WMoO6 [Pm, no. 6] / rev-vdW-DF2 / shortest Mo–neighbor distance in the first coordination shell 1.678 Å / distance from molybdenum to the furthest atom in its first coordination sphere 2.101 Å
TaW2Mo [P2/m, no. 10] / GGA-PBEsol / shortest Mo–neighbor distance in the first coordination shell 2.739 Å / distance from molybdenum to the furthest atom in its first coordination sphere 2.757 Å
WMoN2 [Cc, no. 9] / r²SCAN / shortest Mo–neighbor distance in the first coordination shell 2.137 Å / distance from molybdenum to the furthest atom in its first coordination sphere 2.261 Å
TaMo5 [P2/m] / DFT-LDA / shortest Mo–neighbor distance in the first coordination shell 2.654 Å / distance from molybdenum to the furthest atom in its first coordination sphere 3.183 Å
Mo3Ag [P2/m, no. 10] / DFT-LDA / shortest Mo–neighbor distance in the first coordination shell 2.509 Å / distance from molybdenum to the furthest atom in its first coordination sphere 3.159 Å